Calculated properties

formula, symmetry, case, theory, remark, result
gaseous SbMe(NHtBu), -, name: (tert-butylamido)(methyl)antimony, ωB97M-V//ωB97X-D3(BJ), not checked against measurements, adiabatic electron affinity EA_ad 0.92 eV
baddeleyite-type HfO2, -, "vacancy on the Hf sublattice paired with a H interstitial defect, spin state with total moment 1 μB for defect charge 0 and 0 μB for defect charge -1", DD-r2SCAN + one-dimensional multiphonon theory with HSE06 coupling, "the host also self-traps holes; from an extrapolated curve; near or past the s-wave limit, so it only shows fast capture; such values missed their lab check badly, and real capture can be far faster", "σp (direct multiphonon, 300 K, q = -1) 5.6e-14 cm²"
alpha-cristobalite SiO2 (101) surface bearing 4.9 F per square nanometre, -, "ligand transfer F* + SnCl2 → Cl* + SnFCl, which hands Cl to a top Si atom (originally bonded to 3 O and 1 F), A = 1.63 nm² per surface cell", ωB97M-V//r2SCAN+rVV10 with a CCSD(T) cluster correction, not checked against measurements, "adsorption energy of the reactant in the initial state, negative when bound -0.51 eV; reaction energy ΔE = E(separated products) − E(separated reactants) 0.83 eV; final-state energy before desorption, relative to the separated reactants 0.32 eV; energy of the desorbed gaseous product relative to its adsorbed state 0.51 eV"
MoSi2, I4/mmm, "free-standing 2.27 nm thick (110) film, 10 atomic layers, 300 K, current along [1-10]", PBEsol on rescaled r2SCAN geometries, not checked against measurements, conductance per unit width in the ballistic limit 8.81 G₀/nm; specific ballistic conductance Gb/A 0.302 ×10¹⁵ S/m²; bulk-normalized ballistic conductance per area 2.48; conductivity normalised by its bulk value at the same constant τ 1.54
the gas-phase dissociative ionization e⁻ + NbF5(NHMe2) → NbF4(NHMe2)⁺ + F + 2 e⁻, -, -, PBE0-D3(BJ)//ωB97X-D3(BJ), not checked against measurements, thermodynamic threshold (T = 0 K) 12.20 eV
alpha-Al2O3, "R-3c, rhombohedral", "Mg replacing Al paired with Zr replacing Al, charge +1, spin 1/2, about C1 symmetry, nucleus: O with 3 Al at 1.86 to 1.95 Å and 1 Mg at 2.10 Å, 2.71 Å from the atom with the most spin", DD-PBE0 on HSE06 geometries, -, ¹⁷O isotropic hyperfine coupling constant -3.21 MHz; uniaxial hyperfine constant b of the oxygen-17 nucleus (A∥ = a + 2b) -3.64 MHz; e²qQ/h for ¹⁷O 2.92 MHz; net spin within the atom's Voronoi cell 0.018 electrons
Al2O3 on Si(001), -, O atom (bonded to 3 Al at 1.77 to 1.97 Å; 2.3 Å from the defect's centre; 5.2 Å into the amorphous Al2O3 from the interface) at an O vacancy (charge +2; 6.7 Å into the amorphous Al2O3 from the interface) in a stack, r2SCAN ΔSCF on HSE06 geometries, atoms' shifts narrowly missed their lab check; one small model of the interface; includes a wider rearrangement of the stack; atoms move off their sites, O 1s binding energy shift relative to the average inside the defect-free amorphous Al2O3 0.14 eV
the product complex of the gas-phase protolysis MnCp2 + CH3C(O)OH → Mn(CH3C(O)O)Cp + CpH, -, sextet, ωB97X-D3(BJ), -, net charge of the first reactant fragment from Hirshfeld population analysis 0.27 e; excess of spin-up over spin-down electrons on the first reactant's atoms 4.86
amorphous In-Ga-O with In:Ga = 2:1, -, "H atom (of a hydroxyl; nearest O at 0.992 and 1.80 Å; its O has In at 2.09 Å (which has 5 O), In at 2.14 Å (6 O), In at 2.55 Å (6 O)) at interstitial H (charge +1; as a hydroxyl; nearest metals In at 2.5 Å, In at 2.5 Å, In at 2.8 Å, In at 3.0 Å and In at 3.1 Å)", LAK on r2SCAN geometries, "such values missed their lab check, which had only other elements; a learned potential made the glass", ²H NMR quadrupolar coupling parameter C_Q 0.215 MHz; asymmetry parameter of the nuclear quadrupole interaction 0.08
Ti, "P63/mmc, hexagonal", "free-standing 0.45 nm thick (10-11) film, 4 atomic layers thick, outermost Ti layer on each side 0.37 Å from the subsurface layer before relaxation", PBEsol on rescaled r2SCAN geometries, -, max. site magnetic moment 0.51 μB; minimum atomic magnetic moment m_min (negative when opposite to the largest moment) -0.51 μB; net total of the atom-resolved magnetic moments (4-atom cell) 0.00 μB
"Sr/W co-substituted Pca2₁ ZrO2 (Sr on 6.25% of cation sites, W on 6.25% of cation sites)", -, "cell and ions relaxed to zero stress, single Zr28Sr2W2O64 SQS cell, single-domain state, 1 along the long axis, 3 along P measured from the fluorite phase", DFT-r2SCAN, not checked against measurements, stiffness matrix element C11 204 GPa; stiffness matrix element C22 330 GPa; stiffness matrix element C33 328 GPa; stiffness matrix element C23 99 GPa; stiffness matrix element C13 47 GPa; stiffness matrix element C12 71 GPa
"(In, V) co-doped rutile TiO2 with 1 In and 1 V on Ti sites in 16 formula units", -, "most stable of the configurations tested, unstressed, monoclinic Cm, axes as in ideal rutile with a ≤ b", PBEsol on r2SCAN+rVV10 geometries, this method missed its lab check, ion-clamped dielectric constant in the a direction 7.08; relative permittivity at optical frequencies for E ∥ b 7.08; clamped-ion dielectric constant in the c direction 8.28